Simulation summary

InCl3, sheet by BLYP+D3 -> mean 2D Young's modulus 17.96 N/m